Crystal & Symmetry & System & Method & Superconducting temperature by isotropic Eliashberg theory with spin-orbit coupling [K] & Superconducting gap with spin-orbit coupling [meV] \\
\hline
Pb$_3$Bi & Pm-3m, cubic & mu star: 0.09 & isotropic Eliashberg theory in PBEsol with spin-orbit coupling & 8.9 & 1.91 \\